First-principles data

With r²SCAN+rVV10, we obtain for an Os(0001)/Si$_{2}$N$_{2}$O(010) stack a vertical distance across the interface of 1.87 Å.

With r²SCAN+rVV10, we obtain for a Sb(0001)/HfC(110) stack a vertical distance across the interface of 1.65 Å.

Calculations on a Pb(111)/LaAlO$_{3}$(10$\bar{1}$4) stack with r²SCAN+rVV10 yield a vertical distance across the interface of 2.51 Å.

Calculations on a TiN(001)/Li$_{2}$SiO$_{3}$(100) stack with r²SCAN+rVV10 yield a vertical distance across the interface of 2.13 Å.

Calculations on Mg(0001) on YOF(0001) (rhombohedral oxyfluoride structure) with r²SCAN+rVV10 yield a vertical distance across the interface of 2.17 Å.

With r²SCAN+rVV10, we obtain for a Pt(111)/zinc blende-type SiC(110) stack a vertical distance across the interface of 2.08 Å.

With r²SCAN+rVV10, we obtain for a Co(0001)/HfSi(210) stack a vertical distance across the interface of 1.82 Å.

Calculations on a Cu$_{3}$Au(111)/MgCO$_{3}$(10$\bar{1}$4) stack with r²SCAN+rVV10 yield a vertical distance across the interface of 2.44 Å.

With r²SCAN+rVV10, we obtain for a CuAu(101)/α-silicon nitride-type Si$_{3}$N$_{4}$(10$\bar{1}$0) stack a vertical distance across the interface of 1.92 Å.

With r²SCAN+rVV10, we obtain for a Zn(0001)/TiO2-terminated BaTiO$_{3}$(001) stack a vertical distance across the interface of 2.41 Å.

With r²SCAN+rVV10, we obtain for an Ir(001)/zinc blende-type BN(110) stack a vertical distance across the interface of 1.87 Å.

With r²SCAN+rVV10, we obtain for Cu(001) on InTaO4(010) (wolframite structure) a vertical distance across the interface of 1.84 Å.

Calculations on a Ce(001)/VN(001) stack with r²SCAN+rVV10 yield a vertical distance across the interface of 2.28 Å.

Calculations on Ir(001) on Ga2O3(11−20) (corundum structure) with r²SCAN+rVV10 yield a vertical distance across the interface of 1.75 Å.

With r²SCAN+rVV10, we obtain for Mo(110) on YOF(0001) (rhombohedral oxyfluoride structure) a vertical distance across the interface of 2.37 Å.

Calculations on a Re(0001)/Hf-terminated SrHfO$_{3}$(101) stack with r²SCAN+rVV10 yield a vertical distance across the interface of 1.97 Å.